First-principles data

CuAu (P4/mmm), (100) surface, L10 structure, 16.1 Å slab, relaxed in the 1×1 cell, cut between atomic planes 2.01 Å apart, with Cu and Au outermost on both sides, for the Cu atom 0.10 Å below the outermost atom by r²SCAN -> outward displacement from the bulk site -0.10 Å, lateral displacement from the bulk site 0.00 Å, Bader charge 0.31 e, shortest Cu-Au distance 2.633 Å
(2×1) Ge(100) with one fluorine atom chemisorbed on each atom of the surface dimers, etch step (*Ge)GeF3 + HCl(g) → *GeH + GeClF3(g) (HCl breaking the last Ge-Ge back bond; once the site has reacted with 2 F2), computational cell spanning 1.28 nm² in the surface plane by transition-state theory on rev-vdW-DF2//r2SCAN+rVV10 (remark: r2SCAN+rVV10 missed its lab check on barriers; other bonds change too) -> log10 of the rate of crossing the barrier in s⁻¹ (from the gas at 1 Torr, per free site, 25 °C) -16.1, log10 of the rate of crossing the barrier in s⁻¹ (from the gas at 1 Torr, per free site, 250 °C) -8.2, log10 of the rate of crossing the barrier in s⁻¹ (from the gas at 1 Torr, per free site, 600 °C) -3.8, log10 of the rate constant of crossing the barrier in s⁻¹ (from the adsorbed state, 25 °C) -11.5, log10 of the rate constant of crossing the barrier in s⁻¹ (from the adsorbed state, 250 °C) -1.3, log10 of the rate constant of crossing the barrier in s⁻¹ (from the adsorbed state, 600 °C) 4.1
c-boron nitride, pair made of a B vacancy and a substitutional Si impurity at the B site ($\mathrm{V_{B}}$–$\mathrm{Si_{B}}$), charge -1, spin 1/2, about Cs symmetry, nucleus: N with 4 B at 1.56 to 1.59 Å, 2.43 Å from the atom with the most spin by DD-PBE0 on HSE06 geometries -> isotropic ¹⁴N hyperfine coupling a 8.66 MHz, axial ¹⁴N hyperfine coupling b (A∥ = a + 2b) 2.71 MHz, quadrupole coupling eQVzz/h of ¹⁴N 0.14 MHz, net spin on the atom (in its Voronoi cell) 0.042 electrons
V_Al near the SiO$_2$/Al$_{0.25}$Ga$_{0.75}$N interface on the polar faces of Al$_{0.25}$Ga$_{0.75}$N, d = 3.9 Å from interface 2 into Al$_{0.25}$Ga$_{0.75}$N, (000$\bar{1}$) N-face of Al$_{0.25}$Ga$_{0.75}$N abutting SiO$_2$, NN: 4 N by HSE06 (remark: one site in one model) -> net spin moment (charge state -2) 1 μB, shortest distance across the vacancy, N-N (charge state -2) 3.49 Å, largest Hirshfeld spin of one atom, on N (charge state -2) 0.75 μB
clean AlAs(110), reaction As(CH3)3(g) → As(CH3)2* + CH3* (dissociative adsorption; As(CH3)2 goes to the As atom and CH3 to the Al atom) at two bonded surface atoms (bare Al and bare As), 1.36 nm² cell by rev-vdW-DF2//r2SCAN+rVV10 (remark: not checked against measurements) -> adsorption energy before reaction (negative if bound) -1.18 eV, reaction energy (from the separated reactants to the product) -1.04 eV
the aqueous cleavage of the Si-Si bond of Si(OH)2-Si on an edge of a ten-atom cage cut from silicon and capped with H, as on a (100) face (a cluster model of silicon) by HF with H3O⁺, 3 further explicit waters, etchant at 1 mol/L, its parts already together, associative path by B3LYP-D4/C-PCM (remark: this method missed its lab check; a lower path may exist) -> Gibbs energy rise at 25 °C (between the two points that set ωB97M-V's barrier) 104.6 kJ/mol
gaseous Ti(NHMe)(OMe)3, name: trimethoxo(methylamido)titanium by binary-encounter-Bethe (BEB) theory on G0W0 levels//ωB97X-D3(BJ) (remark: not checked against measurements) -> peak total electron-impact ionization cross section 24.7 Å², electron energy at the peak of the ionization cross section 80 eV
H-covered InP(001)-2×2, neutral O atom on P's site, one H on each dimer, 1.39 nm² cell by rev-vdW-DF2//r2SCAN+rVV10 (remark: r2SCAN+rVV10 missed its lab check; includes a rearrangement of the surface; the dopant has lost some of that site's bonds) -> segregation energy from the ninth atomic layer to the top atomic layer (a covered site) (negative if favourable) -0.60 eV
distorted, bare (100) slab of cubic TaN, Br atom (bonded to Ta of the surface; one of 2 alike) of reacted Br2 (split into 2 × Br (on Ta)), coverage 0.65 × 10¹⁴ cm⁻² by RPBE ΔSCF on r2SCAN+rVV10 geometries (remark: its lab check passed, but had no case like this; the thin slab distorts; the surface is metastable, as it has a lower form; the slab is probably too thin, so it may be 0.4 eV off; other products may be lower) -> core-level Br 3d5/2 binding energy (from the Fermi level, calibrated to one measured line) 68.77 eV
α-aluminium oxide (R$\bar{3}$c), pair made of a substitutional Y impurity at the Al site and a substitutional N impurity at the O site ($\mathrm{Y_{Al}}$–$\mathrm{N_{O}}$), charge 0, spin 1/2, about C1 symmetry, nucleus: O with 4 Al at 1.86 to 1.98 Å, 2.63 Å from the atom with the most spin by r2SCAN on HSE06 geometries (remark: in a test radical the isotropic part was over 25% off the all-electron value) -> isotropic ¹⁷O hyperfine coupling a -14.4 MHz, axial ¹⁷O hyperfine coupling b (A∥ = a + 2b) -6.03 MHz
protolytic elimination of HCl from TaCl$_5$ + CH$_3$CH$_2$OH to form Ta(CH$_3$CH$_2$O)Cl$_4$ in the gas phase by ωB97M-V//ωB97X-D3(BJ) (remark: this method missed its lab check on activation energies) -> activation enthalpy at 298 K (from separated reactants, singlet path) -17.3 kJ/mol
the reaction N2H4* → NH2NH* + H* on Ru(0001) precovered with 5.9 O per nm², 1.02 nm² cell by RPBE//rev-vdW-DF2 -> activation barrier from the adsorbed reactant 1.13 eV, reverse activation barrier from the separately adsorbed products 1.19 eV, energy of the transition state less that on the clean surface, both relative to the gas 0.12 eV
amorphous In-Ga-Zn-O (In:Ga:Zn = 1:2:1), Zn atom (bonded to 4 O; 2.75 Å from the defect) at an O vacancy with one H 3.5 Å away (charge -1; as H on metal; the missing O was bonded to 1 In and 2 Ga; the metals nearest to the vacant site are In at 1.5 Å, Ga at 1.7 Å, In at 2.6 Å, Ga at 2.9 Å and Ga at 3.2 Å) by r²SCAN (remark: such values missed their lab check; a learned potential made the glass; metals trap two of the electrons, and in HSE06 such forms are almost never as stable as charge +1) -> quadrupole coupling C_Q of ⁶⁷Zn 24.4 MHz, field-gradient asymmetry η 0.50
GaN (gallium(III) nitride), pair made of Be at an interstitial site and a substitutional B impurity at the Ga site ($\mathrm{Be_{i}}$–$\mathrm{B_{Ga}}$), charge 0, C1 but nearly Cs symmetry, local vibrational mode: the 4th highest of 13 by r²SCAN -> isotope shift of the harmonic wavenumber (¹⁰B in place of ¹¹B at the defect's B) 2.5 cm-1
ceria (CeO2) (Fm-3m), Ir on Ce's site by r2SCAN with HSE06 band edges (remark: a charge may not be stable) -> zero phonon line (hole capture at charge 0) 2.24 eV, relaxation energy (hole capture at charge 0) 1.58 eV, mean phonon energy (hole capture at charge 0) 21 meV, lower bound on the Huang Rhys factor (hole capture at charge 0) 76.7, classical barrier to nonradiative capture (hole capture at charge 0) 0.07 eV
reconstructed adsorbate-free β-Si$_3$N$_4$(0001), one impact of a neutral 25 eV N atom, incidence: normal, impact parameters: 1.78 Å (N, 0.8 Å deep) and 0.46 Å (Si, 1.9 Å deep), slab temperature: 0 K, depth origin: topmost host atom, positive downward by r2SCAN molecular dynamics (remark: one trajectory, not a mean) -> depth of the projectile (at 0.5 fs) -1.71 Å, depth of the projectile (at 3.9 fs) -1.08 Å, depth of the projectile (at 7.3 fs) -0.45 Å, depth of the projectile (at 10.7 fs) 0.17 Å, depth of the projectile (at 14.8 fs) 0.82 Å, depth of the projectile (at 15.3 fs) 0.87 Å